Crystal  Space group  System  Theory  Remark  Result
trigonal LaAu₂ZnSi₂  P-3m1  -  SevenNet-0 (machine-learned potential)  -  lowest optical phonon at the zone centre (negative if imaginary) 43.74 cm⁻¹
monoclinic FrRbAg₂TeSe  C2/m  -  vdW-DF-cx  doubtful: it includes the strain energy of another functional's geometry  formation energy -0.62 eV/atom
orthorhombic WSi₃C₄  Amm2  -1.5% equibiaxial strain in (001)  HSE12s  -  volume 10.8 Å³/atom
trigonal KAsS₂  P-3m1  -  DFT-PBEsol  -  elastic constant C13 28.21 GPa; elastic constant C33 93.46 GPa; elastic constant C44 27.31 GPa; Poisson's ratio (Hill average) 0.255; longitudinal speed of sound in a polycrystal 5.198 km/s; transverse speed of sound in a polycrystal 2.982 km/s
orthorhombic ScInN₂  Pmm2  -  DFT-PBEsol  -  lattice constant a 3.234 Å; lattice constant b 4.581 Å; lattice constant c 9.614 Å; density 6.567 g/cm³; mean distance to the nearest neighbour 2.248 Å
orthorhombic MgAgTe₂  Amm2  -  DFT-HSE06  doubtful: it relaxed to a cell whose proportions differ from the given one's by over 8%  formation energy -0.45 eV/atom
tetragonal Cs₂HfCl₄Br₂  I4/mmm  -  r2SCAN0  -  volume 33.2 Å³/atom
tetragonal Cu₂InGaTe₄  I-42m  -  LMBJ  -  electron effective mass 0.19 m_e